With ωB97M-V//ωB97X-D3(BJ), we obtain for gas-phase cleavage of the parent ion SiFBr2I⁺ into the fragment ion SiBr2I⁺ and atomic F (remark: not checked against measurements) a dissociation energy at 0 K of 3.89 eV.
Calculations on the gas-phase dissociation TiCp2Cl2⁻ → TiCp2Cl + Cl⁻ with ωB97M-V//ωB97X-D3(BJ) (remark: not checked against measurements) yield a dissociation energy at 0 K of 1.47 eV.
With ωB97M-V//ωB97X-D3(BJ), we obtain for the gas-phase dissociation TaMeCl4⁺ → TaMeCl3 + Cl⁺ (remark: not checked against measurements) a dissociation energy at 0 K of 7.62 eV.
Calculations on the gas-phase dissociation AlMe2(iBu)⁺ → AlMe(iBu) + CH3⁺ with ωB97M-V//ωB97X-D3(BJ) (remark: not checked against measurements) yield a dissociation energy at 0 K of 5.17 eV.
Calculations on the gas-phase dissociation AsO(OH)2⁺ → AsO(OH) + OH⁺ with ωB97M-V//ωB97X-D3(BJ) (remark: not checked against measurements) yield a dissociation energy at 0 K of 5.39 eV.
Calculations on loss of PF3⁺ from gaseous Pt(PF3)4⁺ to leave neutral Pt(PF3)3 with ωB97M-V//ωB97X-D3(BJ) (remark: not checked against measurements) yield a dissociation energy at 0 K of 4.06 eV.
Calculations on the gas-phase fragmentation of precursor ion [H2SO4]⁻ (a loose complex) to product ion [HOSO3]⁻ by neutral loss of H (parent molecule: sulfuric acid) with ωB97M-V//ωB97X-D3(BJ) (remark: not checked against measurements) yield a dissociation energy at 0 K of 1.71 eV.
With ωB97M-V//ωB97X-D3(BJ), we obtain for the gas-phase dissociation InH3(NHMe2)⁺ (in loosely held pieces) → InH2(NHMe2)⁺ + H (remark: not checked against measurements) a dissociation energy at 0 K of 1.13 eV.
With ωB97M-V//ωB97X-D3(BJ), we obtain for the gas-phase dissociation SnH2(NCMe)⁺ → SnH2 + MeCN⁺ (NCMe: acetonitrile) (remark: not checked against measurements) a dissociation energy at 0 K of 5.43 eV.
With ωB97M-V//ωB97X-D3(BJ), we obtain for loss of Cl⁻ from gaseous GeHCl2⁻ to give GeHCl (remark: not checked against measurements) a dissociation energy at 0 K of 1.99 eV.
Calculations on the gas-phase dissociation SiF3(SMe)⁺ → SiF2(SMe)⁺ + F with ωB97M-V//ωB97X-D3(BJ) (remark: not checked against measurements) yield a dissociation energy at 0 K of 4.54 eV.
With ωB97M-V//ωB97X-D3(BJ), we obtain for the gas-phase reaction RhH(PF3)4⁻ → Rh(PF3)4⁻ + H (remark: not checked against measurements) a dissociation energy at 0 K of 0.37 eV.